{"compound": "ordered NbPdSi0.75Ge0.25", "space_group": "Pm, monoclinic", "system": "uniaxial strain ∥ [010]: -3.6%", "method": "r²SCAN", "d_max from Pd to its first coordination shell [Å]": 3.212, "mean transverse strain ε_trans [%]": 1.560}
{"compound": "lead cadmium tin selenide (PbCd2SnSe4)", "space_group": "Pmmm, orthorhombic", "method": "r²SCAN", "DOS within ~0.2 eV of E_F [states/eV per atom]": 0.144}